First-principles data

HSE predicts that a complex of a N atom occupying an O lattice site and a Zn atom occupying an In lattice site in cubic In2O3 (charge +2, spin 1, on the In site with 6 O at a mean 2.19 Å, about C1 symmetry, nucleus: In with 5 O at 2.10 to 2.17 Å, 2.64 Å from the atom with the most spin) (remark: the isotropic part lacks core polarization) has a principal ¹¹⁵In hyperfine coupling constant of smallest magnitude of 1.50 MHz, an A(¹¹⁵In) principal value (second largest in magnitude) of -13.3 MHz and a principal ¹¹⁵In hyperfine coupling constant of largest magnitude of -14.3 MHz.